Al3PAs2 (Imm2) by GGA-PBEsol → bulk modulus 77 GPa
RbCa2Cl5 (Immm) by PET-MAD-S 1.6+D3(BJ) (machine-learned potential) → bulk modulus 30 GPa
BaMg2S3 (Immm, #71) by PET-OMat-S (machine-learned potential) → bulk modulus 53 GPa
B4GaP4Sb (I-4, #82) by GGA-PBEsol → bulk modulus 134 GPa